First-principles data

DFT-r2SCAN gives half-Heusler TiRhSb (F-43m) a net magnetic moment of 0.0 μB/atom. DFT-r2SCAN gives TiTaZn (I4mm) (remark: the magnetic order is undecided) a net magnetic moment of 0.0 μB/atom. r²SCAN+rVV10 predicts that β-TeO3 has a net magnetic moment of 0.0 μB/atom. DFT-r2SCAN predicts that Ca3LaPd4 (Im-3m) has a net magnetic moment of 0.0 μB/atom.